Calculated properties

1. monoclinic Gd2CoGe2 (C2/m): r²SCAN magnetic moment 0.00 μ_B/atom
2. tetragonal LiFe(O2)2 (P4_2/n): r²SCAN+U average volume per atom 13.5 Å3/atom
3. GeAs2Te4 (C2/m): HSE06 calculated bandgap energy 0.00 eV
4. ruthenarsenite (ruthenium arsenide): r²SCAN average volume per atom 15.2 Å3/atom
5. monoclinic KMn2O4 (P2_1/m): r²SCAN magnetic moment 0.00 μ_B/atom
6. monoclinic HgB2O3F2 (C2): r²SCAN+rVV10 average volume per atom 9.4 Å3/atom
7. cubic Ba2PbSnO6 (Fm-3m): r²SCAN average volume per atom 14.9 Å3/atom
8. monoclinic Cs2KOsO6 (C2/m): r²SCAN density ρ 5.20 g/cm³, energy above the lowest-energy combination of other phases 14 meV per atom, cohesion energy 4.20 eV per atom
9. rhombohedral Hf2Ta2Sn (R-3m): r²SCAN formation energy from the elements 0.01 eV per atom
10. tetragonal Ag2InGaS4 (I-4): TASK TASK-calculated energy separation between the lowest direct gap and the fundamental gap 0.00 eV
11. orthorhombic Ba3TiTc2O9 (Amm2): r²SCAN+U average volume per atom 13.0 Å3/atom
12. TlMnSe2 (I-4m2): r²SCAN magnetic moment 1.00 μ_B/atom